First-principles data

LDA gives a 2D sheet of TaWMo2Se8 a DOS near E_F (about ±0.2 eV) of 0.472 states/eV per atom.

PBEsol gives WAl (space group Imma) a DOS near E_F (about ±0.2 eV) of 0.564 states/eV per atom.